Calculated properties

When gaseous CH3CH2OSiH2OSiH2OH is calculated with ωB97X-D3(BJ), the dipole moment is 2.67 D.

When gaseous FeH (name: iron monohydride) is calculated with CCSD(T)//ωB97X-D3(BJ) (remark: not checked against measurements; spin-contaminated), the vertical IP is 7.39 eV, the AIE is 7.40 eV, the EA (vertical) is 0.87 eV, the adiabatic electron affinity (AEA) is 0.93 eV and the anion vertical electron detachment energy (VEDE) is 1.00 eV.

When the 11 O atoms (those within 4 Å of the defect) at an O vacancy (charge +2; the missing O was bonded to 1 In and 2 Ga; nearest metals Ga at 1.9 Å, Ga at 2.2 Å, In at 2.7 Å, Ga at 3.2 Å and Zn at 3.5 Å) in low-density amorphous InGaZnO4 (5.24 g/cm³) is calculated with r2SCAN (remark: not checked against measurements; a learned potential made the glass; without the cell's charged background, about 0.2 eV higher per unit of positive charge), the average O 1s XPS binding-energy shift (initial-state approximation, referenced to the same atoms without the defect) is 0.21 eV.

We ran rev-vdW-DF2 on scission of surface-bound CCO into surface-bound CO and a carbon adatom on Co(0001) (remark: this method missed its lab check) and found that its barrier height from the adsorbed reactant to the transition state is 0.66 eV.

We ran PBEsol ΔSCF on r²SCAN geometries on an O atom (bonded to 1 W at 2.02 Å and 2 Hf at 2.11 to 2.32 Å; 1.7 Å into the orthorhombic Hf0.5Zr0.5O2 from the electrode's outer plane that the polarization points away from) in a stack of orthorhombic Hf0.5Zr0.5O2 MIM structure (W(001) electrodes, O excess of 6.0 atoms/nm²) (remark: atoms' shifts narrowly missed their lab check; one small model of the interface; the stack has a lower, rebuilt form; the shift's zero is unsure by a few tenths of an eV) and found that its ΔEB(O 1s) relative to the average at 3–5.5 Å from the metal in orthorhombic Hf0.5Zr0.5O2 is -0.59 eV, its initial-state part of the O 1s shift (relative to the mean line 3 to 5.5 Å from the metal in the orthorhombic Hf0.5Zr0.5O2) is 0.03 eV and its final-state (screening) part of the O 1s shift (relative to the mean line 3 to 5.5 Å from the metal in the orthorhombic Hf0.5Zr0.5O2) is -0.62 eV.

We ran optB88-vdW//rev-vdW-DF2 on surface decomposition of CH3CHCH3* to CH3CCH3* + H* on the Si termination of tetragonal-phase WSi2(112) (remark: the same calculation in rev-vdW-DF2 missed its lab check; the barrier may be too low, as DFT didn't follow the whole path) and found that its barrier height from the adsorbed reactant to the transition state is 1.65 eV.

When the gas-phase reaction Zr(OEt)4 + NH3 → Zr(NH2)(OEt)3 + EtOH is calculated with ωB97M-V//PBE0-D3(BJ) (remark: not checked against measurements), the ΔH_298K for the reaction is 78.4 kJ/mol, the Gibbs free energy change of the reaction at 298 K and 1 bar is 66 kJ/mol, the Gibbs free energy change of the reaction at 500 K and 1 bar is 54 kJ/mol and the Gibbs free energy change of the reaction at 700 K and 1 bar is 42 kJ/mol.

We ran transition-state theory on r²SCAN+rVV10 on tetrakis(ethylmethylamido)hafnium adsorbed on a full inhibitor layer of 3-hexyne (bound by hexyne → C6H9* + ½ H2; 3.4 per nm²), less one molecule per cell, on bare W(110) surface (1.48 nm² cell) (remark: not checked against measurements; with estimated vibrations) and found that its kB T² d ln k_des/dT for molecular desorption at 250 °C is 0.89 eV, its log10 of the prefactor of molecular desorption in s⁻¹ at 250 °C is 20.4, its log10(k_des/s⁻¹) for molecular desorption at 150 °C is 9.8 and its log10(k_des/s⁻¹) for molecular desorption at 250 °C is 11.9.

We ran PBEsol + transition-state theory with r²SCAN vibrations on the Zr vacancy on Si-terminated C49 ZrSi2(021) (ideal cut) (remark: the same calculation in r2SCAN missed its lab check on pure metals' adatoms; its lowest form is Si vacancy plus Si on Zr's site; a lower path may exist; a lower form of the defect may exist; may not be converged with the cell's size; another, rearranged cut of this plane is lower; this ideal face wouldn't be stable in equilibrium; an unusually large prefactor, for which the harmonic approximation is untested) and found that its log10 of the defect diffusion coefficient along [100] in cm²/s at 300 °C is -23.8, its base-10 logarithm of the surface mass-transport coefficient δD in cm³ s⁻¹ in the [100] direction at 100 °C, stoichiometric material is -60.4, its base-10 logarithm of the surface mass-transport coefficient δD in cm³ s⁻¹ in the [100] direction at 300 °C, stoichiometric material is -42.1 and its base-10 logarithm of the surface mass-transport coefficient δD in cm³ s⁻¹ in the [100] direction at 400 °C, stoichiometric material is -37.0.

We ran LDA on wz-GaN with a cation-site Gd concentration of 33.3% ((0001) film at -2% biaxial strain, one quasi-random Ga32Gd16N48 cell, single domain) (remark: the same calculation in r2SCAN+rVV10 missed its lab check) and found that its d33,eff of a clamped film along the film normal is 4.15 pm/V.

When Co2(CO)8 adsorbed on α-cristobalite SiO2(101) with 4.9 single silanols per nm² (coverage 0.61 per nm², intact) is calculated with r²SCAN+rVV10 (remark: this method missed its lab check), the adsorption energy, negative when adsorption is favourable is -0.69 eV.

We ran vdW-DF2 on COS on the bare iridium (111) surface (coverage 0.98 per nm², reacted: split into CO (on Ir) and S (on Ir), 1 S-C bond opened) (remark: the same calculation in r2SCAN+rVV10 missed its lab check; other products may be lower) and found that its adsorption energy of the reacted state relative to the gas-phase molecule (negative if exothermic) is -2.94 eV.

When the gas-phase reaction Lu(NEtMe)3 → Lu(NEtMe)2 + NEtMe is calculated with a collision-limit estimate on PBE0-D3(BJ) (remark: not checked against measurements), the common logarithm of an upper bound on the high-pressure-limit rate constant in s⁻¹ at 200 °C is -15.6, the common logarithm of an upper bound on the high-pressure-limit rate constant in s⁻¹ at 300 °C is -9.2 and the common logarithm of an upper bound on the high-pressure-limit rate constant in s⁻¹ at 400 °C is -4.7.

We ran transition-state theory on rev-vdW-DF2//r²SCAN+rVV10 on the reaction Ru(tmm)(CO)3 → Ru(tmm)(CO)2* + CO (Ru(tmm)(CO)3 = tricarbonyl(trimethylenemethane)ruthenium) at a full inhibitor layer of trimethoxy(propyl)silane (bound by Si(nPr)(OMe)3 + H* → SiC5H13O2* + CH4O; 1.6 per nm²) on amorphous Ta2O5 with 4.7 OH per nm² (1.27 nm² cell, gas at 10 Pa) (remark: not checked against measurements; an unconfirmed saddle; one patch of a glass that a learned potential made; the slab has a lower form; with estimated vibrations) and found that its base-10 logarithm of the per-site net rate in s⁻¹ at 150 °C, assuming no competing reactions is -14.6, its base-10 logarithm of the per-site net rate in s⁻¹ at 250 °C, assuming no competing reactions is -12.0 and its base-10 logarithm of the per-site net rate in s⁻¹ at 350 °C, assuming no competing reactions is -10.2.

We ran one-shot HSE06 on r²SCAN+rVV10 orbitals and geometries on a free-standing ZrO2 slab (parent phase: monoclinic P21/c, orientation: (101), cation layers: 7) (bare) (remark: not checked against measurements; the k-mesh can miss a band edge) and found that its energy from the valence band maximum to the vacuum level (average of both surfaces) is 7.13 eV, its electron affinity averaged over both surfaces is 1.49 eV and its calculated band gap (counting any surface states) is 5.7 eV.

We ran r2SCAN on the (B_Si + F_O) complex in sinoite (Si2N2O) (charge 0, atom: F with 1 Si at 1.61 Å, part of the defect) and found that its net Bader charge on F in the ground state is -0.87 e.

We ran PBEsol on the band of the antisymmetric C-H stretch of CH3 bonded to N (the higher in wavenumber of 2 such; 4 modes per cell) at the reacting site after the step Hf(NEtMe)4 → Hf(NEtMe)3* + NEtMe* on pristine (0001) face of beta-Si3N4 (1.5 nm² cell) (remark: not checked against measurements; the product may have lower forms) and found that its IIR per cell (E ⊥ surface) is 3.8 km/mol.

When a free-standing 3.09 nm thick (10-10) film of Os (P63/mmc) (26 atomic layers, both faces Os-terminated and cut 0.79 Å above the next layer) is calculated with RPBE on rescaled r²SCAN geometries (remark: this method missed its lab check on elements' work functions), the work function is 4.93 eV.

When a C atom (in C2H5N; bonded to 2 H and N, and to Ru of the surface) of the adsorbed product of the step NMe2* → MeN=CH2* + H* (earlier: NMe2 is adsorbed alone) on pristine Ru(0001) (coverage 0.99 per nm²) is calculated with PBEsol ΔSCF on r²SCAN+rVV10 geometries (remark: not checked against measurements; the product may have lower forms), the core-level C 1s binding-energy shift (relative to C bonded to 3 H and N in gaseous HNMe2, after adding the adsorbate-free surface's work function) is -2.29 eV.

We ran rev-vdW-DF2 on bilayer WSe2 on monolayer MoSe2 with the bottom-to-top stacking sequence AbA/BaB/AcA (sites lettered from the bottom, anions in capitals, strained to a common lattice) (remark: not checked against measurements) and found that its VBM relative to the vacuum level above is -5.191 eV and its vacuum-aligned CBM (top-side vacuum reference) is -4.142 eV.

When a Si atom (bonded to 1 H at 1.77 Å and 4 C at 1.90 to 1.94 Å; bonded to the added H; 6.5 Å into the 4H-SiC from the interface at the C face (000-1) of 4H-SiC) at interstitial H (charge -1; 7.1 Å into the 4H-SiC from the interface at the C face (000-1) of 4H-SiC) in a stack of nitrided SiO2 on the 4H-SiC{0001} faces is calculated with r²SCAN ΔSCF on HSE06 geometries (remark: atoms' shifts narrowly missed their lab check; one small model of the interface; the frozen core made Si's shifts 12% too large in test molecules), the Si 2p binding energy minus its average over interior sites of the 4H-SiC without the defect is -0.51 eV.

When Co on C's site in Ti2AlC (P63/mmc) is calculated with PBEsol on r²SCAN geometries (remark: not checked against measurements), the Co impurity formation energy, referenced to bulk Co and diamond is 5.18 eV.

When perovskite SrTiO3 with 1 Ba for Sr in 4 formula units ((001) film at +3% biaxial strain, space group Pmm2, pseudocubic axes a ≤ b) is calculated with r²SCAN+rVV10 (remark: this method missed its lab check; for one orientation of the dopants; the cell is polar, so this may be a frozen ferroelectric's response; its symmetry isn't settled; r2SCAN+rVV10 missed a lab check of how strain shifts anatase's soft mode; omits the quantum motion that keeps real SrTiO3 non-polar), the ω_soft (E ∥ a) is 112 cm⁻¹, the soft-mode frequency along the b axis is 112 cm⁻¹, the ω_soft (E ∥ c) is 133 cm⁻¹, the relative weight of the soft mode in the phonon part of the permittivity (E ∥ a) is 0.21, the fraction of the b-axis ionic permittivity due to the soft mode is 0.21 and the fraction of the c-axis ionic permittivity due to the soft mode is 0.13.

When the reaction Co(Me-amd)2(g) + Si2H6(g) → CoSi2(s) + HMe-amd(g) + CH3NCNCH3(g) + 1/2 C2H4(g) + 3 H2(g) (HMe-amd: N,N'-dimethylacetamidine, Me-amd: N,N'-dimethylacetamidinate) is calculated with RPBE//rev-vdW-DF2 (remark: this method missed its lab check, putting depositions too far uphill), the electronic energy change of the reaction, ΔE is -1.38 eV, the Gibbs free energy of reaction at 200 °C and 1 bar partial pressure of each gas is -3.45 eV, the Gibbs free energy of reaction at 300 °C and 1 bar partial pressure of each gas is -3.85 eV and the Gibbs free energy of reaction at 400 °C and 1 bar partial pressure of each gas is -4.25 eV.

When the gas-phase dissociative electron attachment e⁻ + HfHCl2 → HfHCl + Cl⁻ is calculated with CCSD(T)//ωB97X-D3(BJ) (remark: not checked against measurements), the minimum energy thermochemically required for the reaction at 0 K is 1.78 eV.

We ran PBEsol ΔSCF on r²SCAN+rVV10 geometries on an O atom (bonded to C, and to 2 Mo of the surface) of intact adsorbed CF3COOH on Mo(110)-(2×1)-O (θ = 1/2, 3-fold hollow sites) (coverage 0.89 per nm²) (remark: not checked against measurements; at best metastable, as a reacted form is lower) and found that its O 1s XPS chemical shift referenced to O bonded to C in the free CF3COOH molecule after addition of the adsorbate-free surface's work function is -1.38 eV.

We ran PBEsol on a 1T-HfS2-monolayer-supported Ag2 cluster (unreacted with the surface) (remark: the same calculation in r2SCAN+rVV10 missed its lab check) and found that its energy of the heaped or upright form less the flat-lying form is 0.26 eV.

We ran r2SCAN on oxygen interstitial defect in a-In-Ga-O, In/Ga = 1/1 (at a site where it rests at charge 0 as a peroxide ion, with O bonded to Ga at 1.92 Å, In at 2.27 Å, and O bonded to Ga at 1.91 Å, Ga at 2.05 Å, Fermi level at the conduction band minimum, against ½O2) (remark: a learned potential made the glass; not checked against measurements, and a related check on crystals missed; a single hole may be bound too weakly; one site in one model) and found that its formation energy of the defect in the -1 charge state is 0.49 eV.

We ran optB88-vdW//rev-vdW-DF2 on CH3O* on Co/Si-terminated CoSi(100) (remark: the same calculation in rev-vdW-DF2 missed its lab check) and found that its formation energy referenced to gas-phase CH4, H2O and H2 is 0.03 eV.

When an O vacancy near the interface of a HfO2 and SiO2 bilayer on Si(001), HfO2 outermost (0.7 Å into the amorphous SiO2 from interface 1, the upper (001) face of Si against SiO2, total charge 0, reaction: Si-Si + HF → Si-F + H-Si) is calculated with r²SCAN + harmonic transition-state theory (remark: one path at one site in one model; an end point may not be fully relaxed; only H's modes are counted; no tunnelling; not checked against measurements), the kinetic isotope effect on the reverse rate constant, kH/kD, at 125 °C is 2.8 and the kinetic isotope effect on the reverse rate constant, kH/kD, at 400 °C is 2.0.

We ran r2SCAN on an O atom (bonded to 3 Ga at 1.88 to 1.94 Å) in amorphous Ga2O3 (a-Ga2O3) (defect-free, quenched sample 2) (remark: such values missed their lab check; a learned potential made the glass) and found that its ¹⁷O quadrupolar coupling constant C_Q is 5.46 MHz and its quadrupolar asymmetry parameter ηQ is 0.52.

We ran PBEsol on rescaled r²SCAN geometries on H trapped at a vacancy of Ni in Ni3Si (Pm-3m) (remark: not checked against measurements) and found that its log10 of the vacancy concentration per host atom required to trap 50% of the H at 100 °C is -6.9, its log10 of the vacancy concentration per host atom required to trap 50% of the H at 400 °C is -4.2 and its log10 of the vacancy concentration per host atom required to trap 50% of the H at 800 °C is -3.0.